{"compound": "Ca2Cu4Zn3Al", "space_group": "No. 115", "system": "neutral Cu antisite on the Zn site (CuZn) (5-fold site), 30-atom supercell", "method": "DFT (PBEsol)", "density of states within about 0.4 eV of the Fermi level [states/eV per atom]": 0.437}
{"compound": "Pt2Si", "space_group": "No. 139", "method": "AM05", "density of states within about 0.4 eV of the Fermi level [states/eV per atom]": 0.274}
{"compound": "HfPt7", "space_group": "C2/m", "system": "neutral N interstitial, 32-atom cell", "method": "DFT (PBEsol)", "density of states within about 0.4 eV of the Fermi level [states/eV per atom]": 0.856}
{"compound": "Pt2In3", "space_group": "No. 164", "method": "r2SCAN meta-GGA", "density of states within about 0.4 eV of the Fermi level [states/eV per atom]": 0.245}
{"compound": "Sc3FeGa3Sn2", "space_group": "No. 189", "system": "neutral Fe antisite on the Sn site (FeSn), 27-atom supercell", "method": "DFT (PBEsol)", "density of states within about 0.4 eV of the Fermi level [states/eV per atom]": 0.806, "spin polarisation near the Fermi level [%]": -4.65, "net spin moment of the cell [μB]": 0.460, "largest spin moment on one atom [μB]": 0.647}
{"compound": "Mg2RhAl4Ge2", "space_group": "No. 12", "system": "Sn substitutional on Al (SnAl), 1 in every 16 substituted", "method": "HSE06 hybrid DFT", "density of states within about 0.4 eV of the Fermi level [states/eV per atom]": 0.207}
{"compound": "MgZrPtPd", "space_group": "No. 216", "system": "neutral Pd antisite on the Pt site (PdPt), 32-atom supercell", "method": "DFT (PBEsol)", "density of states within about 0.4 eV of the Fermi level [states/eV per atom]": 0.608}
{"compound": "MoPd9Ag2", "space_group": "No. 123", "method": "OFR2", "density of states within about 0.4 eV of the Fermi level [states/eV per atom]": 0.979}
{"compound": "Ba5ZnIn2", "space_group": "Pbam", "method": "SOGGA", "density of states within about 0.4 eV of the Fermi level [states/eV per atom]": 1.014}
{"compound": "RuCo2NiAl4", "space_group": "No. 123", "system": "neutral Al-site vacancy (VAl), 32-atom supercell", "method": "DFT (PBEsol)", "remark": "doubtful: the average over energy may be far from the value at the Fermi level itself, and can even change the other way", "density of states within about 0.4 eV of the Fermi level [states/eV per atom]": 0.582}
{"compound": "TaNb3C2N2", "space_group": "P-6m2", "method": "BEEF-vdW", "density of states within about 0.4 eV of the Fermi level [states/eV per atom]": 0.390}
{"compound": "Y8GeTe3Se3", "space_group": "No. 166", "system": "I substitutional on Te (ITe), 1 in every 6 substituted", "method": "DFT (PBEsol)", "density of states within about 0.4 eV of the Fermi level [states/eV per atom]": 0.453}
{"compound": "ZrTiTa12W2", "space_group": "Fm-3", "method": "SCAN+rVV10", "density of states within about 0.4 eV of the Fermi level [states/eV per atom]": 0.948, "energy of mixing from TiTa6W and ZrTa6W in the Pm-3 structure [meV/atom]": -9.458}
{"compound": "Sr2Rh5Sb4", "space_group": "No. 69", "system": "Sn substitutional on Sb (SnSb), 1 in every 12 substituted", "method": "HSE06 hybrid DFT", "density of states within about 0.4 eV of the Fermi level [states/eV per atom]": 0.405}
{"compound": "ZrTiTa3Si4", "space_group": "P21", "method": "DFT (PBEsol)", "density of states within about 0.4 eV of the Fermi level [states/eV per atom]": 0.397, "energy of mixing from Ti2Ta3Si4 and Zr2Ta3Si4 in the P21/c structure [meV/atom]": 5.165}
{"compound": "BaFe4Sb12", "space_group": "No. 204", "method": "TM", "density of states within about 0.4 eV of the Fermi level [states/eV per atom]": 0.610, "spin polarisation near the Fermi level [%]": -64.43, "largest spin moment on one atom [μB]": 0.632}